{"compound": "Ba3Zr2O7", "space_group": "I4/mmm", "method": "harmonic phonons in HSE06 (as a correction to r2SCAN's)", "mean phonon frequency by HSE06 [cm⁻¹]": 265, "zero-point energy by HSE06 [meV per atom]": 49.3, "lowest phonon among the waves that double the cell (negative if imaginary) by HSE06 [cm⁻¹]": 30, "top of the phonon spectrum by HSE06 [cm⁻¹]": 792, "root-mean-square displacement of Zr along one axis at 0 K by HSE06 [Å]": 0.0316, "mean force constant of Zr by HSE06 [N/m]": 353}
{"compound": "orthorhombic MoO3", "space_group": "Pbcn", "method": "harmonic phonons in HSE06 (as a correction to r2SCAN's)", "mean phonon frequency by HSE06 [cm⁻¹]": 414, "zero-point energy by HSE06 [meV per atom]": 77.0, "lowest phonon among the waves that double the cell (negative if imaginary) by HSE06 [cm⁻¹]": 29, "top of the phonon spectrum by HSE06 [cm⁻¹]": 1081, "mean force constant of O by HSE06 [N/m]": 281, "mean frequency of O's phonons by HSE06 [cm⁻¹]": 454}
{"compound": "rhombohedral Cd2GeO4", "space_group": "R-3", "method": "harmonic phonons in HSE06 (as a correction to r2SCAN's)", "remark": "relaxed again to a volume 11% larger than its try's", "mean phonon frequency by HSE06 [cm⁻¹]": 331, "zero-point energy by HSE06 [meV per atom]": 61.6, "lowest phonon among the waves that double the cell (negative if imaginary) by HSE06 [cm⁻¹]": 23, "top of the phonon spectrum by HSE06 [cm⁻¹]": 805, "root-mean-square displacement of O along one axis at 0 K by HSE06 [Å]": 0.0646, "mean force constant of O by HSE06 [N/m]": 241}